1. GaCd$_{2}$CuTe$_{4}$ [I$\bar{4}$], temperature: 300, bands: hse06, carriers: holes, doping: 19: AMSET without the carriers' screening of phonons (r2SCAN's bands fitted to HSE06's, with spin-orbit coupling) AMSET thermopower at 300 K for 10¹⁹ cm⁻³ hole doping 265 μV/K, AMSET power factor S²σ at optimal hole doping at 300 K 10.8 μW/(cm K²), maximum p-type power factor along the best axis at 300 K from AMSET 10.9 μW/(cm K²), p-type power factor anisotropy at 300 K (AMSET, best-axis peak over worst-axis value at the same doping) 1.0, ZT_max (p-type, T = 300 K, κ$_{ph}$ assumed) 0.26
2. Ga$_{2}$CuAsTe$_{2}$ [I$\bar{4}$m2], temperature: 300, bands: hse06, carriers: holes, doping: 19: AMSET without the carriers' screening of phonons (r2SCAN's bands fitted to HSE06's, with spin-orbit coupling) AMSET thermopower at 300 K for 10¹⁹ cm⁻³ hole doping 203 μV/K, AMSET power factor S²σ at optimal hole doping at 300 K 15.8 μW/(cm K²), maximum p-type power factor along the best axis at 300 K from AMSET 15.9 μW/(cm K²), p-type power factor anisotropy at 300 K (AMSET, best-axis peak over worst-axis value at the same doping) 1.0, ZT_max (p-type, T = 300 K, κ$_{ph}$ assumed) 0.28
3. Cu2CdSiSe4 [I-42m], temperature: 300, bands: hse06, carriers: holes, doping: 19: AMSET without the carriers' screening of phonons (r2SCAN's bands fitted to HSE06's, with spin-orbit coupling) AMSET thermopower at 300 K for 10¹⁹ cm⁻³ hole doping 322 μV/K, AMSET power factor S²σ at optimal hole doping at 300 K 10.8 μW/(cm K²), maximum p-type power factor along the best axis at 300 K from AMSET 10.9 μW/(cm K²), p-type power factor anisotropy at 300 K (AMSET, best-axis peak over worst-axis value at the same doping) 1.1, ZT_max (p-type, T = 300 K, κ$_{ph}$ assumed) 0.25
4. Sn$_{2}$Zn$_{2}$Sb$_{3}$P [C2]: AMSET without the carriers' screening of phonons (r2SCAN's bands fitted to HSE06's, with spin-orbit coupling) AMSET thermopower at 300 K for 10¹⁹ cm⁻³ hole doping 172 μV/K, inverse hole lifetime due to polar phonons in the impurity-free crystal at 300 K 6.1 per ps, POP share of the total hole scattering rate at 300 K (pure crystal) 82 %
5. zinc-blende cadmium sulphide, temperature: 300, bands: hse06, carriers: holes, doping: 19: AMSET without the carriers' screening of phonons (r2SCAN's bands fitted to HSE06's, with spin-orbit coupling) AMSET thermopower at 300 K for 10¹⁹ cm⁻³ hole doping 359 μV/K, AMSET power factor S²σ at optimal hole doping at 300 K 8.9 μW/(cm K²), maximum p-type power factor along the best axis at 300 K from AMSET 8.9 μW/(cm K²), p-type power factor anisotropy at 300 K (AMSET, best-axis peak over worst-axis value at the same doping) 1.0, ZT_max (p-type, T = 300 K, κ$_{ph}$ assumed) 0.19
6. BiSrO$_{3}$ [P2$_{1}$/c], temperature: 300, bands: hse06, carriers: holes, doping: 19: AMSET without the carriers' screening of phonons (r2SCAN's bands fitted to HSE06's, with spin-orbit coupling) AMSET thermopower at 300 K for 10¹⁹ cm⁻³ hole doping 373 μV/K, AMSET power factor S²σ at optimal hole doping at 300 K 7.5 μW/(cm K²), maximum p-type power factor along the best axis at 300 K from AMSET 11.1 μW/(cm K²), p-type power factor anisotropy at 300 K (AMSET, best-axis peak over worst-axis value at the same doping) 4.6, ZT_max (p-type, T = 300 K, κ$_{ph}$ assumed) 0.21
7. alpha-GeSe [Pnma], temperature: 300, bands: hse06, carriers: holes, doping: 19: AMSET without the carriers' screening of phonons (r2SCAN's bands fitted to HSE06's, with spin-orbit coupling) AMSET thermopower at 300 K for 10¹⁹ cm⁻³ hole doping 303 μV/K, AMSET power factor S²σ at optimal hole doping at 300 K 8.2 μW/(cm K²), maximum p-type power factor along the best axis at 300 K from AMSET 9.5 μW/(cm K²), p-type power factor anisotropy at 300 K (AMSET, best-axis peak over worst-axis value at the same doping) 1.4, ZT_max (p-type, T = 300 K, κ$_{ph}$ assumed) 0.18
8. In4Se3 [Pnnm], temperature: 300, bands: hse06, carriers: holes, doping: 19: AMSET without the carriers' screening of phonons (r2SCAN's bands fitted to HSE06's, with spin-orbit coupling) AMSET thermopower at 300 K for 10¹⁹ cm⁻³ hole doping 170 μV/K, AMSET power factor S²σ at optimal hole doping at 300 K 4.1 μW/(cm K²), maximum p-type power factor along the best axis at 300 K from AMSET 8.2 μW/(cm K²), p-type power factor anisotropy at 300 K (AMSET, best-axis peak over worst-axis value at the same doping) 5.3, ZT_max (p-type, T = 300 K, κ$_{ph}$ assumed) 0.12
9. Sb$_{2}$TeSe$_{2}$ [R$\bar{3}$m]: AMSET without the carriers' screening of phonons (r2SCAN's bands fitted to HSE06's, with spin-orbit coupling) AMSET thermopower at 300 K for 10¹⁹ cm⁻³ hole doping 220 μV/K, inverse hole lifetime due to polar phonons in the impurity-free crystal at 300 K 38.7 per ps, POP share of the total hole scattering rate at 300 K (pure crystal) 92 %, AMSET electrical conductivity at 300 K for a hole concentration of 10¹⁹ cm⁻³ 163 S/cm
10. CuNa$_{5}$I$_{4}$ [I4/mmm], temperature: 300, bands: hse06, carriers: holes, doping: 19: AMSET (r2SCAN's bands fitted to HSE06's, with spin-orbit coupling) AMSET thermopower at 300 K for 10¹⁹ cm⁻³ hole doping 297 μV/K
11. 2H β-gallium(II) selenide, temperature: 300, bands: hse06, carriers: holes, doping: 19: AMSET without the carriers' screening of phonons (r2SCAN's bands fitted to HSE06's, with spin-orbit coupling) AMSET thermopower at 300 K for 10¹⁹ cm⁻³ hole doping 233 μV/K, AMSET power factor S²σ at optimal hole doping at 300 K 5.0 μW/(cm K²), maximum p-type power factor along the best axis at 300 K from AMSET 11.1 μW/(cm K²), p-type power factor anisotropy at 300 K (AMSET, best-axis peak over worst-axis value at the same doping) 5.9, ZT_max (p-type, T = 300 K, κ$_{ph}$ assumed) 0.13